Calculated properties

r2SCAN linear response predicts that Fe1 Zn1 (P4/mmm, tetragonal) (transition: Curie) has a linear-response mean-field estimate of the Curie point of 1537 K, a paramagnetic Curie temperature θ$_p$ from linear-response theory of 1537 K and an energy width of the spin-wave dispersion from a linear-response (LR) calculation of 820 meV.